Task: estimate the phonons at Γ and the response to a field (r²SCAN+rVV10) result for rock-salt MgS [Fm-3m, cubic].
Answer: static permittivity, as AMSET was given it 14.0 and polar phonon's effective energy 51 meV